We ran DD-PBE0 on HSE06 geometries on an indium–vacancy defect pair (InGa–VGa) in wurtzite gallium(III) nitride (charge -2, spin 1/2, about Cs symmetry, nucleus: N with 3 Ga at 1.85 to 1.86 Å, 3.41 Å from the atom with the most spin, mean of 2 alike) and found that its isotropic ¹⁴N hyperfine coupling a is 3.89 MHz, its axial ¹⁴N hyperfine coupling b (A∥ = a + 2b) is 2.20 MHz, its quadrupole coupling eQVzz/h of ¹⁴N is -2.24 MHz and its net spin on the atom (in its Voronoi cell) is 0.042 electrons.
When rocksalt-structured ZnO with substitutional Y (8.33% of cation sites) and charge-compensating cation vacancies (4.17% of cation sites) (stress-free, one quasi-random Zn42Y4O48 cell) is calculated with DFT (LDA) (remark: the same calculation in r2SCAN+rVV10 missed its lab check), the energy relative to the wurtzite phase is 127.5 meV per formula unit.
We ran transition-state theory on HSE06-D3(BJ)//r2SCAN+rVV10 on the reaction GeH4(g) → GeH3* + H* (dissociative adsorption) at the two atoms of one dimer (bare As and bare As) on clean GaAs(001)-c(4×4)β surface (the dimer is the middle one of its block, 1.28 nm² cell) (remark: r2SCAN+rVV10 missed its lab check on barriers) and found that its log10 of the rate of crossing the barrier in s⁻¹ (from the gas at 1 Torr, per free site, 400 °C) is -6.7, its log10 of the rate of crossing the barrier in s⁻¹ (from the gas at 1 Torr, per free site, 550 °C) is -4.8, its log10 of the rate of crossing the barrier in s⁻¹ (from the gas at 1 Torr, per free site, 700 °C) is -3.5, its log10 of the rate constant of crossing the barrier in s⁻¹ (from the adsorbed state, 400 °C) is -0.2, its log10 of the rate constant of crossing the barrier in s⁻¹ (from the adsorbed state, 550 °C) is 2.0 and its log10 of the rate constant of crossing the barrier in s⁻¹ (from the adsorbed state, 700 °C) is 3.5.
When the reaction CH3CH(CH3)OH* → CH3CH(CH2)OH* + H* on Mo(110) precovered with 5.3 Br per nm² (1.12 nm² cell) is calculated with harmonic transition-state theory on optB88-vdW//rev-vdW-DF2 (remark: the same calculation in rev-vdW-DF2 missed its lab check on clean surfaces' barriers; the layer rearranges into a higher form than its reference, and a lower one may exist; may be too fast, as any rise to the separated fragments isn't counted), the log10 of the forward rate constant in s⁻¹ (200 °C) is 3.4, the log10 of the forward rate constant in s⁻¹ (300 °C) is 5.0 and the log10 of the forward rate constant in s⁻¹ (400 °C) is 6.2.
We ran r2SCAN+rVV10//rev-vdW-DF2 on Ru(CO)4 on the (0001) surface of ruthenium precovered with 5.9 oxygen atoms per nm² (1.02 nm² cell) (remark: the same calculation in rev-vdW-DF2 missed its lab check on clean surfaces; a ligand is bound by another atom than usual; an adsorbed state may be short-lived; it may split as it lands) and found that its change in adsorption energy from the clean surface (positive if weaker) is 1.30 eV.
We ran PBEsol (partly with r2SCAN force constants) + T-matrix and Boltzmann transport on silicon at the oxygen position (SiO) in beta-gallia (threefold (two tetrahedral Ga neighbors) O site, neutral, Si relaxed off the site, 1e20 defects/cm³, axes b < c < a) (remark: the same calculation in r2SCAN missed its lab check) and found that its lattice thermal conductivity at 300 K (along a) is 10.2 W/(m K), its lattice thermal conductivity at 300 K (along b) is 15.9 W/(m K) and its lattice thermal conductivity at 300 K (perpendicular to a and b) is 13.3 W/(m K).
We ran DD-r2SCAN on an yttrium–hydrogen defect pair (Y_Hf–H_i) in ordered Hf0.5Zr0.5O2 [#7] (an ordered alloy, in its lowest form at each charge) (remark: the supercell may bias an open shell's anisotropy; not checked against measurements) and found that its lowest principal value of the elastic dipole (positive if it expands the crystal) (charge +1, Fermi level at the valence band top) is 9.8 eV, its middle principal value of the elastic dipole (positive if it expands the crystal) (charge +1, Fermi level at the valence band top) is 13.4 eV and its highest principal value of the elastic dipole (positive if it expands the crystal) (charge +1, Fermi level at the valence band top) is 15.2 eV.
When an O atom (neighbours Ga at 1.81 Å (which has 4 O), Ga at 1.89 Å (6 O), Zn at 2.05 Å (5 O)) in amorphous In-Ga-Zn oxide (In:Ga:Zn = 1:4:1) (defect-free, quenched sample 8, 1 eV broadening, energy scale calibrated to ZnO's measured peak) is calculated with r2SCAN with a full core hole (remark: such values missed their lab check; a learned potential made the glass), the onset of the O K-edge absorption (where the cross-section reaches 0.25 Mb) is 532.54 eV, the centroid of the O K-edge absorption (over 528 to 548 eV) is 539.06 eV, the peak energy of the O K-edge absorption (1st of 3 peaks) is 534.9 eV, the peak energy of the O K-edge absorption (2nd of 3 peaks) is 540.9 eV and the peak energy of the O K-edge absorption (3rd of 3 peaks) is 544.1 eV.
We ran optB88-vdW on rev-vdW-DF2 geometries on an ordered monolayer of the phosphonic acid C11H25O3P (R-PO(OH)2 → RPO3H* + ½ H2, R = undecyl) on bare Ta(110) surface (5.21 molecules per nm², 2 per cell) (remark: this kind of calculation missed its lab check; such changes were mostly too negative; noisy by about 0.05 eV) and found that its change in work function on coating is -2.75 eV.
When an ordered monolayer of the phosphonic acid C12H24F3O3P (R-PO(OH)2 → RPO3H* + ½ H2, R = 12,12,12-trifluorododecyl) on bare Rh(111) (4.6 molecules per nm², 2 per cell) is calculated with optB88-vdW on rev-vdW-DF2 geometries (remark: not checked against measurements; noisy by about 0.05 eV), the work function of the uncoated surface is 5.47 eV.
We ran HSE06-D3(BJ)//r2SCAN+rVV10 on the etch step (*C)3Si• + CH3Cl(g) → (*C)3SiCl + CH3(g) (the dangling bond taking Cl from CH3Cl) on 4H-SiC(0001) with a single hydrogen atom chemisorbed on each first-layer Si atom (0.98 nm² cell) (remark: not checked against measurements; on the hexagonally stacked one of this polytype's two terraces) and found that its adsorption energy before reaction (negative if bound) is -0.24 eV, its reaction energy (from the separated reactants to the separated products) is -1.17 eV, its reaction energy (from the separated reactants to the adsorbed products, before desorption) is -1.28 eV and its desorption energy of the gaseous product is 0.11 eV.
We ran harmonic transition-state theory on r2SCAN+rVV10//rev-vdW-DF2 on Si2Cl6* dissociation to 2 SiCl3* on Si-terminated C54-phase TiSi2(111) with a C6H6 coverage of 1.7 nm⁻² (1.82 nm² cell) (remark: the same calculation in rev-vdW-DF2 missed its lab check on clean surfaces' barriers; only an estimate, as no saddle converged; may be too fast, as any rise to the separated fragments isn't counted) and found that its log10 of the forward rate constant in s⁻¹ (200 °C) is 4.8, its log10 of the forward rate constant in s⁻¹ (300 °C) is 6.1, its log10 of the forward rate constant in s⁻¹ (400 °C) is 7.1 and its log10 of the reaction probability per collision from the gas (300 °C, if the layer doesn't block it) is -5.4.